Computed values

## dissociative ionization of gaseous MnBr(CO)2 into Mn(CO)2 + Br⁺ + 2 e⁻ by electron impact
ωB97M-V//ωB97X-D3(BJ) results
remark: not checked against measurements
thermodynamic threshold energy at 0 K: 15.59 eV